{"formula": "SiBrI3* → SiBrI2* + I* on the Si-terminated (10-11) surface of hexagonal MoSi2", "xc": "optB88-vdW//rev-vdW-DF2", "remark": "not checked against measurements; the surface itself rearranges", "reaction energy E_rxn, non-interacting separate adsorbates [eV]": -1.39}